First-principles data

r²SCAN run on SnPbPd(201) (Cmce) finished: surface energy = 0.55 J/m²
r²SCAN run on W12FeAl (Cmmm) finished: calculated band gap = 0.00 eV
r2SCAN+rVV10 run on CdAg₂SiTe₂Se₂(101) (C2) finished: surface energy = 0.41 J/m²
r2SCAN+rVV10 run on CsC₇Bi₃ (Pc) finished: mean surface energy of the equilibrium shape = 0.45 J/m², share of the equilibrium shape on its main form of face = 75 %, flatness of the equilibrium shape = 6.22, elongation of the equilibrium shape = 1.11
r²SCAN run on Pd₁₃Ni₃ (Amm2) finished: density = 11.28 g/cm³, energy above competing phases = 20 meV/atom, cohesive energy = 4.20 eV/atom, states at Fermi level = 0.86 per eV per atom
HSE run on MgLiOF (P4/mmm) finished: calculated least direct gap = 7.26 eV
r²SCAN run on RuPtBi₁₂Y₂O₂₄ (P1) (remark: the magnetic order is undecided) finished: largest atomic moment = 1.41 μB, magnetisation = 0.00 T, lead of parallel spins over the best other order = -1 meV per magnetic atom
r2SCAN+rVV10 run on Ga₃AsS₃ (Pmn2₁) finished: bulk modulus = 51 GPa
vdW-DF3-opt2 run on LaN (P4/nmm) finished: density = 6.92 g/cm³, energy above competing phases = 9 meV/atom [measured: LaN (Fm-3m): density 6.73 g/cm³]
r²SCAN run on TiPbTeO₆ (P312) finished: energy of formation = -1.93 eV per atom
r²SCAN run on Ag7CmTiV7O8F32 (P1) finished: energy of formation = -2.65 eV per atom
HSE run on Ca2Y2Mn2O9 (P321) finished: calculated least direct gap = 4.00 eV, density = 4.78 g/cm³, energy above competing phases = 67 meV/atom